DFT results

LDA run on Mg4CsP3 [P4/mmm, no. 123] finished: E_f = -0.70 eV atom⁻¹
GGA-PBEsol run on RbLiSO4 (rubidium lithium sulfate) [F-43m, no. 216] finished: E_f = -1.98 eV atom⁻¹
r²SCAN run on Be4Li2NaKP4 [C2/m, no. 12] finished: E_f = -0.59 eV atom⁻¹
optPBE-vdW run on PtCaGe [Imm2, no. 44] (remark: doubtful: it includes the strain energy of another functional's geometry) finished: E_f = -0.93 eV atom⁻¹
WC run on AlGaNa2O4 [I-4, no. 82] finished: E_f = -2.33 eV atom⁻¹
r²SCAN run on HgZnMgO3 [P2/m, no. 10] finished: E_f = -1.62 eV atom⁻¹
PET-OMat-S (machine-learned potential) run on NbV2C2 [C2/c, no. 15] finished: E_f = -0.50 eV atom⁻¹
r2SCAN-L run on Ta2TiSi2C5 [P3m1, no. 156] finished: E_f = -0.16 eV atom⁻¹
SevenNet-l3i5 (machine-learned potential) run on HfSi2Ge3N8 [C2/m, no. 12] finished: E_f = -0.49 eV atom⁻¹
vdW-DF2 run on Si2STe3 [Cm, no. 8] finished: E_f = -0.14 eV atom⁻¹
r²SCAN run on TlWOBr4 [C2/m, no. 12] (remark: doubtful: it includes the strain energy of another functional's geometry) finished: E_f = -1.15 eV atom⁻¹
HSE06 run on InRhO4 [P21/c, no. 14] finished: E_f = -0.83 eV atom⁻¹